DFT results

Rb6Au4BrCl (I4/mmm)
functional: r2SCAN
static relative permittivity: 8.1

Cs$_{4}$TlCl$_{5}$ (I4), ε_[100] = +1.2%, uniaxial
functional: r2SCAN
static relative permittivity: 8.4